First-principles data

According to DFT (r2SCAN), Fe$_{8}$Co$_{6}$MnNi (space group Fmmm, no. 69) has an average distance between Mn and its 14 nearest neighbours of 2.637 Å.